Calculated properties

Calculations on a shorted FeCAP made of (001)-oriented Pca21 Hf0.5Zr0.5O2 and (111)-oriented, titanium-terminated TiC electrodes (8 cation planes thick, ordered alloy, rock-salt TiC strained to fit the film, abrupt single-domain model, polarization counted from cubic fluorite, polarized from bottom to top, with one O moved from the film's outermost layer into the electrode at the top interface, one per 79 Å², neutral cell) with spin-polarized r²SCAN+rVV10 on geometries relaxed without spin (remark: the same calculation in r2SCAN+rVV10 missed its lab check; an electrode reconstructed; the defect may be spread over several sites; the film became distorted at an interface) yield an E(O moved into electrode) − E(O on its original site) of 0.41 eV.
Calculations on vacancy-assisted Ta migration in HfB2 (hafnium diboride) (P6/mmm) (substituting for Hf, as a complex with a vacant Hf site) with PBEsol on r²SCAN geometries (remark: not checked against measurements; activation energies built on it missed their lab check) yield an Em in the (001) plane of 7.48 eV, an upper bound on the migration barrier for three-dimensional diffusion of 9.18 eV and a highest saddle-point energy for solute jumps, relative to the most stable solute–vacancy pair of 7.48 eV.
With HSE, we obtain for Cr in an interstitial position in BiSbTe3 (P2/m) (atomically ordered alloy) (remark: an unsure finite-size correction; a lower state may be missing; a charge may not be stable; this method missed its lab check on levels) a ZPL position for electron capture by a center of charge +2 of 0.33 eV, a relaxation energy for electron capture in charge state +2 of 0.14 eV, a mean phonon energy of the q → q − 1 electron-capture transition with q = +2 of 11 meV, a lower bound on the Huang–Rhys factor S for electron capture in charge state +2 of 12.6 and a classical energy barrier to non-radiative electron capture by the defect in charge state +2 of 0.06 eV.
With DFT-LDA, we obtain for perovskite-phase SrHfO3 with Sn occupying 4 of the Hf sites in 8 formula units (single quasirandom supercell, fully relaxed at zero pressure, P-1 phase, pseudocubic lattice parameters a ≤ b ≤ c) (remark: the same calculation in r2SCAN+rVV10 missed its lab check) an a-axis soft-mode frequency of 140 cm⁻¹, a soft-mode wavenumber along b of 147 cm⁻¹, a soft-mode frequency ωs in the c direction of 226 cm⁻¹, a relative contribution of the soft mode to the lattice dielectric constant along a of 0.18, a fractional soft-mode contribution to ε_ion along b of 0.14 and a c-axis soft-mode contribution normalized to the c-axis ionic dielectric constant of 0.19.
With LAK on r²SCAN geometries, we obtain for a Ga atom (with a share of the trapped electrons; neighbours O at 1.85, 1.88 and 1.92 Å; nearest metal Ga at 2.42 Å; 2.95 Å from the defect) at interstitial H (charge -1; as a hydroxyl; nearest metals Ga at 2.4 Å, Ga at 2.5 Å, Ga at 2.8 Å, Ga at 3.0 Å and Ga at 3.0 Å) in amorphous Ga2O3 (remark: such values missed their lab check; a learned potential made the glass; metals trap two of the electrons; includes a lasting rearrangement of the glass; the sign means little, as η is near 1) a ⁷¹Ga QCC (C_Q) of -22.1 MHz and a ηQ of 0.89.
With ωB97M-V//r²SCAN+rVV10, we obtain for the ligand transfer F* + HCl → Cl* + HF, which hands Cl to a top Al atom (originally bonded to 5 F) on 5-fold site of α-AlF3(01-12) (A = 1.92 nm² per surface cell) (remark: not checked against measurements) a pre-reaction adsorption energy, negative for a bound state of -0.96 eV.
Calculations on substitutional Y on the Zr site in ordered Hf0.5Zr0.5O2 (Pc) (net magnetization 2 μB (q = +1), 1 μB (q = 0)) with r²SCAN + one-dimensional multiphonon theory with HSE06 coupling (remark: the same atoms are lower as another defect; one charge would lose its carrier to a band; the host also self-traps holes; from an extrapolated curve; such values missed their lab check badly, and real capture can be far faster) yield a direct MPE hole capture cross section at 300 K (initial charge 0) of 2.1e-18 cm².
Calculations on β-Ga2O3:Pb (C2/m, [Pb] = 6.3×10²⁰ cm⁻³, on 1.67% of Ga sites) (neutral dopants periodically arranged on Cs sites with 6-fold oxygen coordination, undoped lattice constants from r2SCAN, SOC omitted) with r²SCAN (remark: not checked against measurements; another form is close in energy, and other methods may prefer it) yield a calculated mean energy of the minority-spin in-gap impurity band above the valence band maximum of 2.73 eV, a calculated lower edge of the minority-spin impurity band in the gap relative to the VBM of 2.50 eV, a calculated upper edge of the minority-spin impurity band in the gap, measured from the valence band maximum of 2.79 eV, an occupancy of the minority-spin in-gap impurity band of 0.0 %, a fraction of the minority-spin in-gap impurity band localized on Pb of 35 % and a weight of the minority-spin in-gap impurity band on the neighbors of Pb of 46 %.
Calculations on the gas-phase protolysis MoO2(OH)Br + H2O → MoO2(OH)2 + HBr with ωB97X-D3(BJ) yield a bond length r(Mo–Br) (reactant 1, reacting bond) of 2.40 angstrom, a Mayer bond order of the reacting Mo-Br bond in the first reactant of 0.99, a Hirshfeld charge of Mo in the first reactant of 0.93 e, a H–O bond length (reacting bond, second reactant) of 0.96 angstrom and a second-reactant Mayer bond order for the H–O bond that undergoes reaction of 1.00.
Calculations on substitutional H at a site 2.3 Å below the Ru(10-11) surface (H at the side of the vacancy, vacancy formation included) with rev-vdW-DF2 yield a signed vertical distance of H above the clean slab's top atoms of -2.91 angstrom, an off-center displacement of H of 1.16 angstrom, a shortest d(H–Ru) of 1.83 angstrom, a Bader net atomic charge Q(H) of -0.13 e and a largest host-lattice atomic displacement u_max of 0.10 angstrom.
Calculations on the gas-phase protolysis WH2Cp2 + CH3CH2OH → WH(CH3CH2O)Cp2 + H2 with ωB97M-V//ωB97X-D3(BJ) (remark: this method missed its lab check on activation energies) yield a Δ‡H at 298 K (singlet PES, referenced to separated reactants) of 227.7 kJ mol⁻¹.
With ωB97X-D3(BJ), we obtain for the ligand redistribution ScHBr2(g) + BH3(g) → ScH2Br(g) + BH2Br(g) a ΔS_rxn at 298 K and 1 bar of 13.3 J/(mol K) and a zero-point energy difference (products minus reactants) of -4.7 kJ mol⁻¹.
With r²SCAN+rVV10, we obtain for the reaction O-SnMe3* + H2O → O-SnMe2(OH)* + CH4 (co-reactant's ligand exchange; following O-H* + SnMe4 → O-SnMe3* + CH4; the grafted Sn is bonded to one O of the surface) on hydroxylated wurtzite ZnO(0001), with 5.6 bridging OH per nm² (1.08 nm² cell) (remark: not checked against measurements; the polar slab has an unscreened field) an adsorption energy prior to reaction, negative for binding of -1.21 eV, a net reaction energy including product desorption, from separated reactants to separated products of -1.12 eV, an energy of the separated products relative to the separated reactants, at the best site found of -1.25 eV, a product-complex energy relative to the separated reactants (products adsorbed, not yet desorbed) of -1.28 eV and an E_des (product) of 0.15 eV.
With r²SCAN, we obtain for In at the Σ11 (113)[1-10] symmetric tilt grain boundary in bcc Mo (substituting for Mo 1.3 Å from the boundary plane, one solute atom per 0.99 nm²) (remark: this method missed its lab check) an impurity segregation energy with respect to the substitutional position in bulk Mo (negative = attractive) of -0.40 eV.
Calculations on antimony replacing nitrogen at the intrinsic stacking fault on the (111) plane in AlN (aluminum nitride) (F-43m) (q = 0) with r²SCAN (VASP) yield a ΔV_rel at a site remote from the fault plane of 25.0 Å³.
Calculations on a surface Ti atom (bonded to 5 O, and to O of the adsorbate; 1.6 Å below the adsorbate-free surface's top heavy atom) beside intact adsorbed H2O2 on hydroxylated anatase TiO2(001) at a terminal OH coverage of 4.7 nm⁻² (adsorbed at an areal density of 0.78/nm²) with r²SCAN ΔSCF on r²SCAN+rVV10 geometries (remark: the real surface's full reconstruction is left out; its calibration, in a metal, may not carry over; less sure for a transition metal in a compound) yield a Ti 2p3/2 core-level binding energy (CLBE, from the surface's pre-adsorption vacuum level, aligned to one measured peak) of 463.48 eV.